First-principles data

Mn₂AsTe (P-6m2, no. 187) / DFT-r2SCAN / formation energy from the elements: -0.40 eV/atom